Calculated properties

## Sr₂HoReO₆ (Fm3̄m)
r2SCAN meta-GGA results
average volume of strontium atoms by Bader partitioning: 17.5 Å3
average volume of holmium atoms by Bader partitioning: 12.1 Å3
average volume of rhenium atoms by Bader partitioning: 9.9 Å3
average volume of oxygen atoms by Bader partitioning: 13.9 Å3

## HfTiN (C2/m)
r2SCAN meta-GGA results
average volume of hafnium atoms by Bader partitioning: 18.4 Å3
average volume of titanium atoms by Bader partitioning: 11.8 Å3
average volume of nitrogen atoms by Bader partitioning: 11.7 Å3

## NiPt₉Al₂ (P4/mmm)
r2SCAN meta-GGA results
average volume of nickel atoms by Bader partitioning: 10.0 Å3
average volume of platinum atoms by Bader partitioning: 17.2 Å3
average volume of aluminum atoms by Bader partitioning: 5.0 Å3

## Ba2Pd4Bi3Sb (P-4m2)
r2SCAN+rVV10 results
average volume of barium atoms by Bader partitioning: 26.8 Å3
average volume of palladium atoms by Bader partitioning: 22.9 Å3
average volume of bismuth atoms by Bader partitioning: 27.9 Å3
average volume of antimony atoms by Bader partitioning: 27.1 Å3

## Hf₃AlN (Cmcm)
r2SCAN meta-GGA results
average volume of hafnium atoms by Bader partitioning: 16.2 Å3
average volume of aluminum atoms by Bader partitioning: 22.7 Å3
average volume of nitrogen atoms by Bader partitioning: 11.9 Å3

## Y₃RhIr₂ (Cmmm)
r2SCAN meta-GGA results
average volume of yttrium atoms by Bader partitioning: 13.9 Å3
average volume of rhodium atoms by Bader partitioning: 24.3 Å3
average volume of iridium atoms by Bader partitioning: 26.8 Å3

## Zr₂Cu₃Zn₄ (Fmmm)
r2SCAN meta-GGA results
average volume of zirconium atoms by Bader partitioning: 15.2 Å3
average volume of copper atoms by Bader partitioning: 13.6 Å3
average volume of zinc atoms by Bader partitioning: 15.9 Å3

## Sn₄PSe₃ (P2/c)
r2SCAN+rVV10 results
average volume of tin atoms by Bader partitioning: 22.4 Å3
average volume of phosphorus atoms by Bader partitioning: 25.4 Å3
average volume of selenium atoms by Bader partitioning: 28.8 Å3

## cubic perovskite potassium calcium trichloride
r2SCAN+rVV10 results
average volume of potassium atoms by Bader partitioning: 26.3 Å3
average volume of calcium atoms by Bader partitioning: 12.3 Å3
average volume of chlorine atoms by Bader partitioning: 36.9 Å3

## PtAgSb (F-43m)
r2SCAN meta-GGA results
average volume of platinum atoms by Bader partitioning: 21.7 Å3
average volume of silver atoms by Bader partitioning: 18.6 Å3
average volume of antimony atoms by Bader partitioning: 22.7 Å3

## Sr₂SnSb₄ (P4̄m2)
r2SCAN+rVV10 results
average volume of strontium atoms by Bader partitioning: 20.3 Å3
average volume of tin atoms by Bader partitioning: 29.4 Å3
average volume of antimony atoms by Bader partitioning: 39.2 Å3

## Sr2Cr2O5N (P4/mmm)
r2SCAN+U results
average volume of strontium atoms by Bader partitioning: 14.7 Å3
average volume of chromium atoms by Bader partitioning: 6.7 Å3
average volume of oxygen atoms by Bader partitioning: 11.6 Å3
average volume of nitrogen atoms by Bader partitioning: 11.2 Å3